Calculations on NbS(g) + e⁻ → Nb(g) + S⁻(g) with ωB97M-V//ωB97X-D3(BJ) (remark: not checked against measurements; unsure, as CCSD(T) disagrees) yield a minimum energy thermochemically required for the reaction at 0 K of 3.05 eV.
With B2GP-PLYP-D3(BJ)//ωB97X-D3(BJ), we obtain for the electron-attachment-induced cleavage of vapor-phase GeCl3(NiPr2) into neutral GeCl2(NiPr2) and the atomic chlorine anion (remark: not checked against measurements) a minimum energy thermochemically required for the reaction at 0 K of 0.25 eV.
Calculations on a single gas-phase pair of neutral Ti and Ta atoms (lowest electronic state found, spin-unrestricted) with scalar-relativistic r2SCAN (remark: spin-contaminated, so the true ground state's may differ) yield a twice the total spin projection (2S_z) at 1.5 Å of 1 and a twice the total spin projection (2S_z) at 1.6 Å of 1.
With binary-encounter-Bethe (BEB) theory on Hartree-Fock orbitals with an ωB97M-V threshold, we obtain for gaseous Hf(MeCp)2Me (name: methylbis(methylcyclopentadienyl)hafnium) (remark: not checked against measurements; Hartree-Fock's electronic state may differ from DFT's) an electron-impact TICS at 8 eV of 0.783 Å², an electron-impact TICS at 10 eV of 2.04 Å², an electron-impact TICS at 12 eV of 4.16 Å², an electron-impact TICS at 15 eV of 7.44 Å², an electron-impact TICS at 20 eV of 14.6 Å² and an electron-impact TICS at 30 eV of 25.1 Å².
Calculations on Mg on Ti's site next to N on O's site in anatase TiO2 in I41/amd (in its lowest form at each charge) with DFT-HSE06 (remark: the supercell may bias an open shell's anisotropy; not checked against measurements) yield a change in defect formation energy at -1.5% volumetric strain under hydrostatic deformation, charge state 0 of 228 meV, a change in defect formation energy at +1.5% volumetric strain under hydrostatic deformation, charge state 0 of -239 meV, a change in defect formation energy at -2% biaxial strain in the (001) plane for charge state 0 of 258 meV, a change in defect formation energy at +2% biaxial strain in the (001) plane for charge state 0 of -340 meV, a change in defect formation energy at -1% strain under uniaxial stress along [100] for charge state 0, most favorable orientation of -2 meV and a change in defect formation energy at +1% strain under uniaxial stress along [100] for charge state 0, most favorable orientation of -128 meV.
Calculations on AlB2-type tantalum diboride (r2SCAN structure) with DFT-r2SCAN yield a mean Fermi velocity vF of 10.2 ×10⁵ m/s.
Calculations on aluminum nitride in #186 (wurtzite structure, under a constant hydrostatic pressure of 4 GPa, in tension along [0001], other stresses relaxed, stress and strain counted from the hydrostatic state) with DFT-r2SCAN yield an ε_trans (⊥ load, ⊥ [2-1-10]) at ε_axial = +15% of -1.5 %, an ε_trans (⊥ load, ⊥ [2-1-10]) at ε_axial = +17.5% of -1.5 %, an ε_trans (⊥ load, ⊥ [2-1-10]) at ε_axial = +18.8% of -1.4 % and an ε_trans (⊥ load, ⊥ [2-1-10]) at ε_axial = +20% of -1.3 %.
Calculations on the reaction ZrCp(NMe2)3 → C11H22N3Zr* + H* (by C-H scission; ZrCp(NMe2)3 = (cyclopentadienyl)tris(dimethylamido)zirconium) on clean W(110) (1.13 nm² cell, gas at 10 Pa) with transition-state theory on r2SCAN+rVV10 (remark: this method missed its lab check on sticking probabilities; assumes that the H is carried off; crowded by its periodic images; the adsorbed molecule has a nearly broken bond) yield a log10 of the net turnover frequency in s⁻¹ at 150 °C, neglecting competing reactions of 1.5, a log10 of the net turnover frequency in s⁻¹ at 250 °C, neglecting competing reactions of 3.3, a log10 of the net turnover frequency in s⁻¹ at 350 °C, neglecting competing reactions of 4.0 and a log10 of the net turnover frequency in s⁻¹ at 450 °C, neglecting competing reactions of 4.0.
With PBEsol on HSE06 geometries, we obtain for the model's 3 Al atoms bonded to six O in the amorphous Al2O3 in a stack of Al2O3 layer on the (0001) surface of GaN (remark: atoms' shifts narrowly missed their lab check; one small model of the interface; the glass has partly ordered; the frozen core made Al's shifts 12% off in test molecules) an average initial-state Al 2p core-level shift relative to the mean binding energy inside the amorphous Al2O3 of -0.09 eV, a minimum Al 2p binding-energy shift in the initial-state approximation, referenced to the mean line inside the amorphous Al2O3 layer of -0.38 eV and a maximum initial-state Al 2p core-level shift relative to the mean line inside the amorphous Al2O3 of 0.28 eV.
With DFT-r2SCAN, we obtain for an extra Ga atom in amorphous SiBCN with 8% H (charge +1, mean over cells) (remark: not checked against measurements; the glass is a bond-switching model; the guest binds to a flaw of the glass in some cells; may be too low, as a lower state was found; a lower path may be missing) a migration barrier over 10 Å from the lowest-energy site of 2.31 eV.
With PBEsol ΔSCF on r2SCAN+rVV10 geometries, we obtain for a surface O atom (bonded to Si, and to Hf of the adsorbate; level with the adsorbate-free surface's top heavy atom; one of 2 alike) beside the adsorbed product of the step O-H* + O-HfCl3* → (O)2HfCl2* + HCl (earlier: HfCl4 binds at O-H and loses Cl as HCl) on OH- and H-passivated Si(100)-2×1 (one of each per dimer, OH lining one side of the row and H the other) (coverage 0.85 per nm²) (remark: its lab check passed, but had no case like this; the product may have lower forms) a binding energy Eb of the oxygen 1s level with respect to the vacuum level of the surface without adsorbates (calibrated to one measured line) of 535.73 eV.
Calculations on the reaction B-C + NH3 → B-NH2 + H-C of one molecule with one B-C bond in amorphous SiBCN containing 8 atomic percent hydrogen (modeled as Si28B24N54C8H10) (at one 1.57 Å bond picked as typical, with the attacked B bonded to 2 N and 1 C, and the leaving C to 2 B and 2 Si at angles of 108°, 113° and 114° to the bond, at the transition state) with r2SCAN+rVV10 (remark: the glass is a bond-switching model) yield a Bader effective charge of the B being attacked of 2.28 e, an atoms-in-molecules (AIM) net charge of the leaving carbon of -2.62 e, a QTAIM charge of the molecule's N atom of -1.52 e and a partial charge (Bader) on the transferred H of 0.40 e.
With LAK on r2SCAN geometries, we obtain for a Zn atom (bonded to 4 O; 3.57 Å from the defect) at an O vacancy holding one H (charge -1; as H on metal; the missing O was bonded to 1 In, 1 Ga and 2 Zn; nearest metals Zn at 1.9 Å, Ga at 1.9 Å, In at 2.2 Å, Zn at 2.3 Å and Zn at 3.4 Å) in amorphous InGaZnO_x (In/Ga/Zn molar ratio 5/1/6) (remark: such values missed their lab check; a learned potential made the glass; it may ionize in a larger cell; metals trap two of the electrons, and in HSE06 such forms are almost never as stable as charge +1) a zinc-67 quadrupolar coupling C_Q of 21.0 MHz.
Calculations on nitrogen replacing oxygen in rock salt magnesia with r2SCAN with HSE06 band edges (remark: the carriers may be the host's own; a charge may not be stable; this method missed its lab check) yield a maximum stable charge state, q_max of 2 e.
With DFT-r2SCAN, we obtain for an O atom (bonded to 1 In and 2 Ga; 3.92 Å from the defect) at interstitial H (charge +1; as a hydroxyl; nearest metals Ga at 2.3 Å, Ga at 2.3 Å, Ga at 2.5 Å, Ga at 2.9 Å and In at 3.2 Å) in amorphous In-Ga-O with In:Ga = 1:1 (remark: not checked against measurements; a learned potential made the glass; without the cell's charged background, about 0.2 eV higher per unit of positive charge; with the core hole its sign may differ) an initial-state O 1s core-level shift (CLS) from the mean O binding energy in the defect-free film of 0.10 eV and an initial-state ΔBE(O 1s) vs. the same atom without the defect of 0.29 eV.
Calculations on a vacuum-separated HfO2 (100) slab containing 6 cation planes and constructed from the non-centrosymmetric orthorhombic structure (space group Pca2_1) (polar axis c, with 1 HF taken up on each face per 25 Å² cell) with r2SCAN+rVV10 (remark: not checked against measurements) yield a mean surface M–(μ_2-F) bond distance of 2.10 angstrom, a mean QTAIM charge of surface F with 2 nearest-neighbour cations of -0.74 e, a mean surface M–(μ_2-O) bond distance of 1.99 angstrom, a mean QTAIM charge of surface O with 2 nearest-neighbour cations of -1.23 e, a mean surface M–(μ_3-O) bond distance of 2.12 angstrom and a mean QTAIM charge of surface O with 3 nearest-neighbour cations of -1.34 e.